| crystal | space group | theory | ΔE$_{f}$ [eV per atom] |
|---|---|---|---|
| B$_{4}$CN$_{4}$ | Cm | r2SCAN+rVV10 | -1.21 |
| CuSc2O4 | P4/mmm | r²SCAN | -2.63 |
| Zr$_{9}$C$_{8}$Sb$_{2}$ | R$\bar{3}$m | r²SCAN | -0.93 |
| CoPd$_{3}$Cu$_{4}$ | Im$\bar{3}$m | r²SCAN | -0.03 |
| InZrN | R-3m | r²SCAN | -1.13 |
| Cs$_{7}$(CN)Br$_{6}$ | R3 | r²SCAN | -1.69 |
| CrTeI | I4$_{1}$md | r2SCAN+rVV10 | -0.54 |
| Ti$_{2}$VTeSe$_{4}$ | C2/m | r2SCAN+rVV10 | -1.14 |
| Mn3FeGe3 | P2 | r²SCAN | -0.10 |
| MgNi$_{5}$As$_{4}$ | Cmc2$_{1}$ | r2SCAN+rVV10 | -0.36 |
| BiMoSbSe5 | P3 | r2SCAN+rVV10 | -0.46 |
| Bi2AlO5 | P21 | r2SCAN+rVV10 | -1.88 |